{"formula": "SrAl2Te2Se2", "sg": "Cccm", "xc": "r2SCAN+rVV10", "centroid of the Sr-projected phonon DOS [1/cm]": 87, "centroid of the Al-projected phonon DOS [1/cm]": 298, "centroid of the Te-projected phonon DOS [1/cm]": 105, "centroid of the Se-projected phonon DOS [1/cm]": 132}
{"formula": "MgZnTe2", "sg": "Pmn21", "xc": "r2SCAN+rVV10", "centroid of the Mg-projected phonon DOS [1/cm]": 235, "centroid of the Zn-projected phonon DOS [1/cm]": 133, "centroid of the Te-projected phonon DOS [1/cm]": 103}